DFT results

Crystal  Functional  Remark  Band offset VBM(film) − VBM(substrate) [eV]  Band offset CBM(film) − CBM(substrate) [eV]
MgPdF6(21-3-2) (R-3) covered by PtO2(110) (Pnnm)  r²SCAN+rVV10 with HSE06 band edges  -  2.13  0.01
AgInS2(110) (I-42d) covered by AlGaAs2(112) (P-4m2) [zincblende (110)], fit 2  r²SCAN+rVV10 with dielectric-dependent hybrid r²SCAN band edges  not checked against measurements  0.76  0.85
GdTaO4(010) (P2/c) covered by TiO2(100) (P42/mnm)  r²SCAN+rVV10 with HSE06 band edges  4f levels left out  0.50  -1.73
SrCaSi(100) (Pnma) covered by Al4CO4(110) (Cmc21)  r²SCAN+rVV10 with HSE06 band edges  -  -3.10  1.26